Simulation summary

We ran PBE on Co₂Fe₃ (C2/m) and found that its mass density is 8.266 g/cm^3, its avg. NN distance rNN is 2.452 Å, its lattice parameter a is 11.71 Å, its lattice parameter b is 4.006 Å, its cell length c is 2.469 Å and its angle β between the conventional lattice vectors a and c is 98.15 deg. We ran PBEsol on HgCd₃S₃Se (P3m1) and found that its mass density is 5.730 g/cm^3, its avg. NN distance rNN is 2.546 Å, its lattice parameter a is 4.183 Å, its cell length c is 13.64 Å and its average nearest-neighbor distance at the 4-coordinate Cd site is 2.563 Å. When AlMn (Pm3̄m) is calculated with PBEsol (remark: not the ground state), the mass density is 5.514 g/cm^3, the avg. NN distance rNN is 2.521 Å, the lattice parameter a is 2.911 Å and the average nearest-neighbor distance at the 8-coordinate Al site is 2.521 Å. As measured, it has a = 2.98 Å (CsCl type). As measured, AlMn (τ (L1_0), P4/mmm) has a density of 5.2 g/cm³. When TaZr3Si3Ge (Pm) is calculated with PBEsol, the mass density is 7.501 g/cm^3, the avg. NN distance rNN is 2.575 Å, the lattice parameter a is 5.222 Å, the lattice parameter b is 3.779 Å, the cell length c is 6.861 Å and the angle β between the conventional lattice vectors a and c is 90.77 deg. When AgNbO3 (R-3) is calculated with PBEsol, the mass density is 6.267 g/cm^3, the avg. NN distance rNN is 1.997 Å, the lattice parameter a is 5.329 Å, the cell length c is 16.08 Å and the average nearest-neighbor distance at the 6-coordinate Ag site is 2.460 Å. As measured, AgNbO3 (perovskite type) has a density of 6.782 g/cm³ (X-ray cell volume). When Ti₃NbSi₈ (Amm2) is calculated with r2SCAN, the mass density is 4.444 g/cm^3, the avg. NN distance rNN is 2.492 Å, the lattice parameter a is 7.165 Å, the lattice parameter b is 3.527 Å, the cell length c is 13.64 Å and the average nearest-neighbor distance at the 10-coordinate Nb site is 2.698 Å. We ran PBE on Fe₂Co₃Pt₃ (P4̄m2) and found that its mass density is 13.81 g/cm^3, its avg. NN distance rNN is 2.606 Å, its lattice parameter a is 3.744 Å, its cell length c is 7.492 Å and its average nearest-neighbor distance at the 12-coordinate Pt site is 2.661 Å. When ScNbSe3 (R-3) is calculated with PBE, the mass density is 5.542 g/cm^3, the avg. NN distance rNN is 2.658 Å, the lattice parameter a is 6.303 Å, the cell length c is 19.58 Å and the average nearest-neighbor distance at the 4-coordinate Se site is 2.667 Å.